formula & symmetry & system & method & result \\
\hline
BaCaZr2O6 & Imm2 & +1.5% shear strain between [001] and [010] & GGA-PBEsol & average nearest-neighbour interatomic distance 2.168 Å; minimum first-shell coordination distance d_min of Zr 2.068 Å; largest Zr–ligand distance in the first coordination shell 2.130 Å \\
calcium cyanamide (CaCN2) & R-3m & +2.4% uniaxial strain along [11-20], other dimensions held & GGA-PBE & average nearest-neighbour interatomic distance 1.551 Å; minimum first-shell coordination distance d_min of C 1.238 Å; largest C–ligand distance in the first coordination shell 1.238 Å \\
Mn2ZrTiO6 & R3 & +1.5% biaxial strain in the (0001) plane, other dimensions held & DFT-LDA & average nearest-neighbour interatomic distance 1.990 Å; minimum first-shell coordination distance d_min of Ti 1.902 Å; largest Ti–ligand distance in the first coordination shell 2.086 Å \\
PbSiGe2 & P3m1 & +3.6% shear strain between [11-20] and [1-100] & GGA-PBEsol & average nearest-neighbour interatomic distance 2.488 Å; minimum first-shell coordination distance d_min of Ge 2.413 Å; largest Ge–ligand distance in the first coordination shell 2.724 Å \\